First-principles data

formula  symmetry  case  method  nearest-neighbour distance d_NN of Na (neighbour: B), charge 0 [Å]
cubic boron nitride (BN)  F-43m  sodium in an interstitial position  HSE06  1.79